r2SCAN run on Y2MoO3(SeO3)3 in P-1 finished: K/G = 1.96, speed of longitudinal sound waves = 5.30 km s⁻¹, sound velocity v_T (shear mode) = 2.92 km s⁻¹, average sound speed v_avg = 3.25 km s⁻¹, Debye temperature θ_D = 410 K, κ_ph,min = 1.1 W m⁻¹ K⁻¹
r2SCAN run on Sb3O4Cl in P2/c finished: occupation n_5s per Sb atom = 1.6, Sb 5s-band center vs. VBM (occupied states) = -6.10 eV, occupation n_5p per Sb atom = 1.5, Sb 5p-band center vs. VBM (occupied states) = -3.74 eV, occupation n_2p per O atom = 5.0, O 2p-band center vs. VBM (occupied states) = -3.42 eV
r2SCAN run on Ba2NiPd3Sb4 in P-4m2 finished: density = 7.87 g/cm³
r2SCAN run on USi3 in Pm-3m finished: optical reflectivity R at 450 nm = 55 %, optical reflectivity R at 550 nm = 58 %, optical reflectivity R at 633 nm = 59 %, optical reflectivity R at 650 nm = 61 %
r2SCAN run on SrCu2BS4 in I-42m finished: absolute value of the nuclear quadrupole coupling constant of copper = 5.39 MHz, maximum copper nuclear quadrupole resonance (NQR) frequency = 2.69 MHz, electric field gradient (EFG) V_zz at boron nuclei = 0.13 ×10²¹ V/m², B quadrupolar asymmetry parameter η_Q = 0.00, absolute value of the nuclear quadrupole coupling constant of boron = 0.123 MHz, maximum boron nuclear quadrupole resonance (NQR) frequency = 0.061 MHz
r2SCAN run on strontium chromate(VI) in I41/amd finished: nearest-neighbour bond length d(Cr–O) = 1.64 Å, nearest-neighbour bond length d(Sr–O) = 2.54 Å
r2SCAN+rVV10 run on Ag3InAl2Se6 in I-4 finished: electron density-of-states effective mass = 0.15 mₑ, conduction-band effective DOS at 300 K = 1.4e+18 cm⁻³, energy difference between the first and second conduction bands = 1.22 eV, effective mass of a hole (m*_h) = 1.2 mₑ, m*_DOS,h = 1.5 mₑ, effective valence band density of states (300 K) = 4.5e+19 cm⁻³
r2SCAN run on Hf4InSnB2 in P-6m2 finished: real part of the dielectric function at 633 nm = 1.5, ε_2 at 633 nm = 14
r2SCAN+U run on Rb3Hg2NiF9 in P-3m1 finished: calculated energy band gap = 1.81 eV
r2SCAN run on Ca2Ni3PdP4 in P-4m2 finished: spectral width of the hyperbolic regime = 0.00 eV, avg. Im ε_inter for λ from 800 to 2500 nm = 33
r2SCAN+rVV10 run on C26H31NO3 in P1 finished: single-crystal elastic constant C44 = 4.9 GPa, single-crystal elastic constant C55 = 5.9 GPa, single-crystal elastic constant C66 = 4.4 GPa, single-crystal elastic constant C14 = -0.7 GPa, single-crystal elastic constant C15 = 0.6 GPa, single-crystal elastic constant C16 = -1.2 GPa
r2SCAN run on MgZrInGa in Pmmm finished: average volume of magnesium atoms by Bader partitioning = 6.4 Å³, average volume of zirconium atoms by Bader partitioning = 18.9 Å³, average volume of indium atoms by Bader partitioning = 28.1 Å³, average volume of gallium atoms by Bader partitioning = 25.2 Å³
r2SCAN run on MnIr5Zn2B2 in P4/mbm finished: cell volume per atom = 12.7 Å³ per atom
r2SCAN+rVV10 shifted to the HSE06 gap run on Cs2ZrI2Br4 in I4/mmm finished: optical absorption edge at 1 μm⁻¹ (direct transitions only) = 3.30 eV, calculated onset–gap separation (E_onset − E_gap) = 0.17 eV, optical absorption edge at 10 μm⁻¹ (direct transitions only) = 3.48 eV, α_dir(589 nm) = 0.00 per μm, η_max of an ideal 0.5 μm thick solar cell (direct transitions only) = 2.3 %
r2SCAN run on Fe2Pt in Immm finished: bare intraband plasma frequency ħω_p = 6.30 eV, smallest eigenvalue of the unscreened plasma frequency tensor = 6.20 eV, energy of the lowest plasmon mode = 21.97 eV, −Re(ε)/Im(ε) at a wavelength of 633 nm = 0.18, solar absorptance α_s (opaque) = 36 %, T_vis of a 10 nm film = 20 %
r2SCAN run on LiScAgIn in F-43m finished: unscreened plasma frequency = 1.10 eV, root-mean-square Fermi velocity = 2.41 ×10⁵ m/s, ρ·λ = 102 ×10⁻¹⁶ Ω m²
r2SCAN run on YNiZn3 in P21/m finished: average Bader charge of Y = 1.62 e, average Bader charge of Ni = -0.70 e, average Bader charge of Zn = -0.31 e
r2SCAN run on Ga3Ge in P4/mmm finished: cell volume per atom = 18.3 Å³ per atom
r2SCAN run on LiBiIn2O6 in R3 finished: cell volume per atom = 12.6 Å³ per atom
r2SCAN run on RbSb(SO4)2 in R32 finished: average Bader charge of Rb = 0.92 e, average Bader charge of Sb = 2.20 e, average Bader charge of S = 4.05 e, average Bader charge of O = -1.40 e
r2SCAN+U+rVV10 run on NH4VBr3 in P63 finished: nearest-neighbour bond length d(N–H) = 1.02 Å, nearest-neighbour bond length d(H–Br) = 2.43 Å, nearest-neighbour bond length d(V–Br) = 2.64 Å
r2SCAN run on La4Ga2Si5 in P2/m finished: interband imaginary permittivity ε″ at 0.5 eV = 45, interband imaginary permittivity ε″ at 0.75 eV = 34, interband imaginary permittivity ε″ at 1 eV = 29, interband imaginary permittivity ε″ at 1.25 eV = 31, interband imaginary permittivity ε″ at 1.5 eV = 30, interband imaginary permittivity ε″ at 2 eV = 19
r2SCAN run on Ti6C4Bi in Cmcm finished: ρλ product along the least favorable axis = 44.3 ×10⁻¹⁶ Ω m²
r2SCAN run on ordered ScPtIn1.5Al0.5 in Cm finished: orbital-resolved DOS at E_F for Sc 3d (eV⁻¹ per Sc atom) = 0.74, orbital-resolved DOS at E_F for Pt 5d (eV⁻¹ per Pt atom) = 0.14, orbital-resolved DOS at E_F for In 5s (eV⁻¹ per In atom) = 0.023, orbital-resolved DOS at E_F for In 5p (eV⁻¹ per In atom) = 0.26, orbital-resolved DOS at E_F for Al 3p (eV⁻¹ per Al atom) = 0.22